Calculated properties

When ScSbS3 in P21/m, #11 is calculated with r2SCAN, the high-frequency dielectric constant ε_∞ (r2SCAN) is 8.16. When Ag(C5H5N)(SCN) in P212121, #19 is calculated with r2SCAN, the high-frequency dielectric constant ε_∞ (r2SCAN) is 3.07. When kesterite ZnAg2SiS4 is calculated with r2SCAN, the high-frequency dielectric constant ε_∞ (r2SCAN) is 5.88. We ran r2SCAN on GaZnAgSe3 in I-42d, #122 and found that its high-frequency dielectric constant ε_∞ (r2SCAN) is 7.38. We ran r2SCAN on half-Heusler RuZrTe and found that its high-frequency dielectric constant ε_∞ (r2SCAN) is 15.70. We ran r2SCAN on Ba2NCl in R-3m, #166 and found that its high-frequency dielectric constant ε_∞ (r2SCAN) is 4.73. We ran r2SCAN on α-quartz-type gallium arsenate in P3121, #152 and found that its high-frequency dielectric constant ε_∞ (r2SCAN) is 2.93. We ran r2SCAN on ε-vanadyl phosphate in Cc, #9 and found that its high-frequency dielectric constant ε_∞ (r2SCAN) is 4.26. When α-lanthanum metaborate is calculated with r2SCAN, the high-frequency dielectric constant ε_∞ (r2SCAN) is 3.16. When MgCu2SiSeS3 in Cm, #8 is calculated with r2SCAN, the high-frequency dielectric constant ε_∞ (r2SCAN) is 6.32. We ran r2SCAN on AgCuAl2S4 in I-42m and found that its high-frequency dielectric constant ε_∞ (r2SCAN) is 5.67. When ZnRb2GeTe4 in I-42m, #121 is calculated with r2SCAN, the high-frequency dielectric constant ε_∞ (r2SCAN) is 6.76. When AlK3Te3 in P21/c, #14 is calculated with r2SCAN, the high-frequency dielectric constant ε_∞ (r2SCAN) is 4.09. We ran r2SCAN on K3NdP2O8 in P21/m, #11 and found that its high-frequency dielectric constant ε_∞ (r2SCAN) is 2.72. We ran r2SCAN on SbPS4 in P-1 and found that its high-frequency dielectric constant ε_∞ (r2SCAN) is 5.71. We ran r2SCAN on Mg2ZnS3 in Cc and found that its high-frequency dielectric constant ε_∞ (r2SCAN) is 4.25.